Sr2AuO2Cl [R-3m] by PET-OMAD-S (machine-learned potential) -> Voigt–Reuss–Hill shear modulus 16.61 GPa, modulus of elasticity (Hill average) 45.11 GPa, elastic modulus C11 83.00 GPa, elastic modulus C12 47.82 GPa, elastic modulus C13 34.80 GPa, elastic modulus C33 78.77 GPa
K₂SnHfTeSe₃ [Pm, monoclinic] by SevenNet-l3i5 (machine-learned potential) -> Voigt–Reuss–Hill shear modulus 13.86 GPa, modulus of elasticity (Hill average) 35.69 GPa, maximum phonon frequency at Γ (simulation cell) 166.5 cm^-1, mixing enthalpy with respect to P2/m K₂SnHfSe₄ and P2/m K₂SnHfTe₄ -0.468 meV per atom, Hill-averaged Poisson ratio 0.287, polycrystalline longitudinal sound velocity 3.051 km s⁻¹
titanium zinc arsenide (Ti₆ZnAs₂) [P6̄2m, hexagonal] by PET-OMat-S (machine-learned potential) -> Voigt–Reuss–Hill shear modulus 67.73 GPa, modulus of elasticity (Hill average) 173.0 GPa, elastic modulus C11 227.6 GPa, elastic modulus C12 94.15 GPa, elastic modulus C13 90.57 GPa, elastic modulus C33 170.8 GPa
BaBiAs [P21/m] by SevenNet-0 (machine-learned potential) (remark: doubtful) -> Voigt–Reuss–Hill shear modulus 11.55 GPa, modulus of elasticity (Hill average) 30.89 GPa, Hill-averaged Poisson ratio 0.338, polycrystalline longitudinal sound velocity 2.634 km s⁻¹, transverse acoustic velocity vT in polycrystalline form 1.304 km s⁻¹, θD^el 134.1 K
Rb6Te2SeS [P3] by PET-MAD-S 1.6 (machine-learned potential) -> Voigt–Reuss–Hill shear modulus 8.88 GPa, modulus of elasticity (Hill average) 22.33 GPa, elastic modulus C11 26.32 GPa, elastic modulus C12 10.30 GPa, elastic modulus C13 9.76 GPa, elastic modulus C33 25.92 GPa
Ba₂ZnO₂Cl₂ [C2/m, monoclinic] by SevenNet-l3i5 (machine-learned potential) -> Voigt–Reuss–Hill shear modulus 13.97 GPa, modulus of elasticity (Hill average) 36.89 GPa, Hill-averaged Poisson ratio 0.320, polycrystalline longitudinal sound velocity 3.521 km s⁻¹, transverse acoustic velocity vT in polycrystalline form 1.810 km s⁻¹, θD^el 207.4 K
WCu₄ intermetallic [I4/m, tetragonal] by MACE-MPA-0 (machine-learned potential) (remark: doubtful: it relaxed to a cell whose proportions differ from the given one's by over 8%) -> Voigt–Reuss–Hill shear modulus 55.55 GPa, modulus of elasticity (Hill average) 151.0 GPa, elastic modulus C11 232.7 GPa, elastic modulus C12 140.6 GPa, elastic modulus C13 161.7 GPa, elastic modulus C33 212.1 GPa
YCoSn₂ intermetallic [Cmcm, orthorhombic] by MACE-MPA-0 (machine-learned potential) -> Voigt–Reuss–Hill shear modulus 40.07 GPa, modulus of elasticity (Hill average) 104.7 GPa, Hill-averaged Poisson ratio 0.307, polycrystalline longitudinal sound velocity 4.325 km s⁻¹, transverse acoustic velocity vT in polycrystalline form 2.284 km s⁻¹, θD^el 276.3 K
CaY₃Pt₄Zn₂ intermetallic [C2, monoclinic] by PET-OMAD-S (machine-learned potential) -> Voigt–Reuss–Hill shear modulus 37.09 GPa, modulus of elasticity (Hill average) 99.84 GPa, Hill-averaged Poisson ratio 0.346, polycrystalline longitudinal sound velocity 3.954 km s⁻¹, transverse acoustic velocity vT in polycrystalline form 1.918 km s⁻¹, θD^el 236.2 K
copper aluminum selenide (CuAl₂Se₄) [I4̄2m, tetragonal] by PET-OMAD-S (machine-learned potential) -> Voigt–Reuss–Hill shear modulus 14.68 GPa, modulus of elasticity (Hill average) 39.29 GPa, elastic modulus C11 56.89 GPa, elastic modulus C12 44.76 GPa, elastic modulus C13 28.05 GPa, elastic modulus C33 53.73 GPa
VMo2N3 [R32] by PET-MAD-S 1.6 (machine-learned potential) -> Voigt–Reuss–Hill shear modulus 147.8 GPa, modulus of elasticity (Hill average) 374.1 GPa, elastic modulus C11 461.9 GPa, elastic modulus C12 185.7 GPa, elastic modulus C13 133.4 GPa, elastic modulus C33 573.3 GPa
cesium actinium selenide (CsAcSe₂) [P6₃/mmc, hexagonal] by LDA -> Voigt–Reuss–Hill shear modulus 18.06 GPa, modulus of elasticity (Hill average) 46.32 GPa, elastic modulus C11 59.75 GPa, elastic modulus C12 25.22 GPa, elastic modulus C13 23.53 GPa
InAl5As3Bi3 [P3m1] by PBEsol -> Voigt–Reuss–Hill shear modulus 25.96 GPa, modulus of elasticity (Hill average) 66.78 GPa, elastic modulus C11 90.04 GPa, elastic modulus C12 36.30 GPa, elastic modulus C13 28.48 GPa, elastic modulus C33 101.7 GPa
Zr4C3O [Cmmm] by PET-OMAD-S (machine-learned potential) -> Voigt–Reuss–Hill shear modulus 135.0 GPa, modulus of elasticity (Hill average) 333.1 GPa, Hill-averaged Poisson ratio 0.234, polycrystalline longitudinal sound velocity 7.480 km s⁻¹, transverse acoustic velocity vT in polycrystalline form 4.410 km s⁻¹, θD^el 627.5 K
Sc4O4I3Br [Cm] by MACE-MPA-0+D3(BJ) (machine-learned potential) -> Voigt–Reuss–Hill shear modulus 21.41 GPa, modulus of elasticity (Hill average) 53.64 GPa, maximum phonon frequency at Γ (simulation cell) 556.0 cm^-1, Hill-averaged Poisson ratio 0.253
Cs₂KRbAgAuP₂ [P1, triclinic] by SevenNet-l3i5 (machine-learned potential) -> Voigt–Reuss–Hill shear modulus 4.94 GPa, modulus of elasticity (Hill average) 13.22 GPa, maximum phonon frequency at Γ (simulation cell) 296.7 cm^-1, mixing enthalpy with respect to Pm Cs₂KRbAu₂P₂ and Pm Cs₂KRbAg₂P₂ 3.951 meV per atom, Hill-averaged Poisson ratio 0.339, polycrystalline longitudinal sound velocity 2.096 km s⁻¹
Sr4ZnCdP2As2 [Pm] by MACE-MPA-0 (machine-learned potential) -> Voigt–Reuss–Hill shear modulus 15.79 GPa, modulus of elasticity (Hill average) 41.01 GPa, maximum phonon frequency at Γ (simulation cell) 323.9 cm^-1, Hill-averaged Poisson ratio 0.298, polycrystalline longitudinal sound velocity 3.640 km s⁻¹, transverse acoustic velocity vT in polycrystalline form 1.951 km s⁻¹
titanium niobium carbide (Ti₄NbC₄) [I4/m, tetragonal] by GFN1-xTB (tight binding) -> Voigt–Reuss–Hill shear modulus 123.2 GPa, modulus of elasticity (Hill average) 314.3 GPa, elastic modulus C11 424.3 GPa, elastic modulus C12 138.1 GPa, elastic modulus C13 134.2 GPa, elastic modulus C33 435.5 GPa
gold indium telluride (AuInTe₄) [C2/m, monoclinic] by PET-OMat-S (machine-learned potential) -> Voigt–Reuss–Hill shear modulus 11.36 GPa, modulus of elasticity (Hill average) 28.90 GPa, Hill-averaged Poisson ratio 0.272, polycrystalline longitudinal sound velocity 2.220 km s⁻¹, transverse acoustic velocity vT in polycrystalline form 1.242 km s⁻¹, θD^el 131.2 K
LaAgO3 [Ama2] by SevenNet-l3i5 (machine-learned potential) -> Voigt–Reuss–Hill shear modulus 35.14 GPa, modulus of elasticity (Hill average) 93.06 GPa, Hill-averaged Poisson ratio 0.324, polycrystalline longitudinal sound velocity 4.621 km s⁻¹, transverse acoustic velocity vT in polycrystalline form 2.357 km s⁻¹, θD^el 315.5 K
hafnium tungsten vanadium nitride (HfW₄VN₆) [P3m1, trigonal] by PET-OMat-S (machine-learned potential) (remark: not the ground state) -> Voigt–Reuss–Hill shear modulus 70.82 GPa, modulus of elasticity (Hill average) 197.8 GPa, elastic modulus C11 429.1 GPa, elastic modulus C12 203.0 GPa, elastic modulus C13 309.4 GPa, elastic modulus C33 390.1 GPa
BaScPdCd intermetallic [R3m, rhombohedral] by MACE-MPA-0 (machine-learned potential) -> Voigt–Reuss–Hill shear modulus 10.89 GPa, modulus of elasticity (Hill average) 28.83 GPa, elastic modulus C11 42.02 GPa, elastic modulus C12 25.50 GPa, elastic modulus C13 19.16 GPa, elastic modulus C33 36.09 GPa
ZrTa₂Pd₃Zn₆ intermetallic [Imm2, orthorhombic] by PET-MAD-S 1.6 (machine-learned potential) -> Voigt–Reuss–Hill shear modulus 32.23 GPa, modulus of elasticity (Hill average) 90.04 GPa, Hill-averaged Poisson ratio 0.397, polycrystalline longitudinal sound velocity 4.232 km s⁻¹, transverse acoustic velocity vT in polycrystalline form 1.750 km s⁻¹, θD^el 237.4 K
chromium iron fluoride (CrFeF₆) [R3̄, rhombohedral] by CHGNet 0.3.0 (machine-learned potential) (remark: not the ground state) -> Voigt–Reuss–Hill shear modulus 27.90 GPa, modulus of elasticity (Hill average) 66.39 GPa, maximum phonon frequency at Γ (simulation cell) 510.6 cm^-1, mixing enthalpy with respect to R3̄c CrF₃ and R3̄c FeF₃ -5.436 meV per atom, Hill-averaged Poisson ratio 0.190, polycrystalline longitudinal sound velocity 4.551 km s⁻¹